Simulation summary

formula; case; theory; remark; G_ads (harmonic), 10 Pa, 200 °C [eV]; G_ads (harmonic), 10 Pa, 300 °C [eV]; G_ads (harmonic), 10 Pa, 400 °C [eV]
SiH3Br adsorbed on Si-terminated tetragonal WSi2(112); -; rev-vdW-DF2; this method missed its lab check on binding energies; 0.72; 0.94; 1.16
Al(N(CH3)2)2Cp adsorbed on Al-terminated Al3Ti(110); -; r²SCAN+rVV10//rev-vdW-DF2; the same calculation in rev-vdW-DF2 missed its lab check on binding energies; -1.14; -0.80; -0.46
SiCl₂F₂ adsorbed on the Si-terminated C54 TiSi₂(111) surface; -; optB88-vdW//rev-vdW-DF2; the same calculation in rev-vdW-DF2 missed its lab check on binding energies; 0.79; 1.03; 1.26
RuF₃ adsorbed on the (100) facet of RuAl with Al as the terminating layer; -; r²SCAN+rVV10//rev-vdW-DF2; "the same calculation in rev-vdW-DF2 missed its lab check on binding energies; some starts fell apart, so it may be short-lived"; -4.78; -4.47; -4.17
PF₃ adsorbed on the (111) facet of CoSi₂ with Si as the terminating layer; -; rev-vdW-DF2; this method missed its lab check on binding energies; 0.08; 0.34; 0.59
CH3CH2CH3 adsorbed on Si-terminated MnP-type RhSi(011) (axes b < a < c); -; r²SCAN+rVV10//rev-vdW-DF2; the same calculation in rev-vdW-DF2 missed its lab check on binding energies; 0.66; 0.87; 1.08
Rh(C2H4)2Cp adsorbed on Rh(211); -; rev-vdW-DF2; "this method missed its lab check on binding energies; some starts fell apart, so it may be short-lived"; -1.57; -1.26; -0.96
N₂ on the Al/Ir-terminated (110) surface of IrAl; -; r²SCAN+rVV10//rev-vdW-DF2; the same calculation in rev-vdW-DF2 missed its lab check on binding energies; 0.41; 0.64; 0.86
C₂H₆ adsorbed on the (110) facet of Al₃Ta with Al as the terminating layer; -; r²SCAN+rVV10//rev-vdW-DF2; the same calculation in rev-vdW-DF2 missed its lab check on binding energies; 0.73; 0.92; 1.09
cyclo-CH(SiCl₃)CHCHCHCH_ads at the Co/Si-terminated CoSi(100) surface; -; optB88-vdW//rev-vdW-DF2; the same calculation in rev-vdW-DF2 missed its lab check on binding energies; -0.14; 0.16; 0.45
AlH(N(CH3)2)2 adsorbed on Al-terminated θ-CuAl2(001); -; rev-vdW-DF2; this method missed its lab check on binding energies; -1.08; -0.77; -0.45
cyclic surface species [C(CH₂CH₃)(SiCl₃)CHCHCHCH] on the Si termination of NiSi₂(111); -; r²SCAN+rVV10//rev-vdW-DF2; the same calculation in rev-vdW-DF2 missed its lab check on binding energies; 0.43; 0.74; 1.05
Si(CH3)3(OC(CF3)(CHC(CF3)(O))) adsorbed on Ir(111); -; r²SCAN+rVV10//rev-vdW-DF2; the same calculation in rev-vdW-DF2 missed its lab check on binding energies; -1.18; -0.84; -0.50
tmeda adsorbed on Ni-terminated δ-Ni2Si(100) (axes b < a < c); tmeda: tetramethylethylenediamine; rev-vdW-DF2; this method missed its lab check on binding energies; -0.89; -0.58; -0.27
CH₃CH₂CH₂CH₃ adsorbed on the (110) facet of Mo₃Si with Si as the terminating layer; -; r²SCAN+rVV10//rev-vdW-DF2; the same calculation in rev-vdW-DF2 missed its lab check on binding energies; 0.70; 0.93; 1.16
HCOOH on Mo(321); -; rev-vdW-DF2; this method missed its lab check on binding energies; -0.49; -0.23; 0.03
NHNH on Cu(111); -; optB88-vdW//rev-vdW-DF2; the same calculation in rev-vdW-DF2 missed its lab check on binding energies; 0.33; 0.58; 0.82
CHD* on Ru(10-11); chd: 1,3-cyclohexadiene; rev-vdW-DF2; "this method missed its lab check on binding energies; some starts fell apart, so it may be short-lived"; -1.39; -1.10; -0.81
SiClF3 adsorbed on Si-terminated hexagonal MoSi2(10-11); -; r²SCAN+rVV10//rev-vdW-DF2; the same calculation in rev-vdW-DF2 missed its lab check on binding energies; 0.85; 1.08; 1.30
Al(CH₃CH(CH₂)CH₃)2(Me-amd)* on Al–Ni-terminated NiAl(110); Me-amd: N,N'-dimethylacetamidinate; r²SCAN+rVV10//rev-vdW-DF2; the same calculation in rev-vdW-DF2 missed its lab check on binding energies; 0.03; 0.38; 0.72
TiCl₃/γ-TiAl(110) (Al-terminated); -; rev-vdW-DF2; this method missed its lab check on binding energies; -1.39; -1.12; -0.85
C6H6 adsorbed on W(110); -; optB88-vdW//rev-vdW-DF2; the same calculation in rev-vdW-DF2 missed its lab check on binding energies; -1.11; -0.85; -0.59
AlH(CH₃)Br on the Al/Sc-terminated (111) surface of Al₃Sc; -; rev-vdW-DF2; "this method missed its lab check on binding energies; some starts fell apart, so it may be short-lived"; -0.48; -0.22; 0.04
CH₃NH₂/ε-TaN(10-11) (N-terminated surface); -; r²SCAN+rVV10//rev-vdW-DF2; the same calculation in rev-vdW-DF2 missed its lab check on binding energies; -0.79; -0.55; -0.31